Computed values

formula; space group; theory; mean atomic volume [Å^3/atom]
ThSiTe; I4/mmm; r2SCAN meta-GGA; 26.9